1. rutile stannic oxide, chromium atom occupying a tin lattice site, most favourable atomic arrangement for each defect charge: HSE06 (remark: the supercell may bias an open shell's anisotropy; not checked against measurements) ΔE<sub>f</sub> (q = -1, E<sub>F</sub> = E<sub>VBM</sub>) at a hydrostatic volume change ΔV/V<sub>0</sub> = -1.5% -78 meV, ΔE<sub>f</sub> (q = -1, E<sub>F</sub> = E<sub>VBM</sub>) at a hydrostatic volume change ΔV/V<sub>0</sub> = +1.5% 72 meV, ΔE<sub>form</sub> (-2% biaxial strain, (001) plane, q = -1, E<sub>F</sub> at VBM) -96 meV, ΔE<sub>form</sub> (+2% biaxial strain, (001) plane, q = -1, E<sub>F</sub> at VBM) 77 meV, strain-induced shift in formation energy for charge state q = -1 with E<sub>F</sub> at the valence band maximum, uniaxial stress along [100], ε = -1% -7 meV, strain-induced shift in formation energy for charge state q = -1 with E<sub>F</sub> at the valence band maximum, uniaxial stress along [100], ε = +1% 11 meV